DFT results

Within r2SCAN, V2RhIr (Amm2) is found to have a density of states at the Fermi energy including spin-orbit interaction of 0.40 per eV per atom and an atomization energy per atom with SOC of 5.76 eV per atom.

Within r2SCAN, TiPt3Ga (C2/c) is found to have a density of states at the Fermi energy including spin-orbit interaction of 0.39 per eV per atom.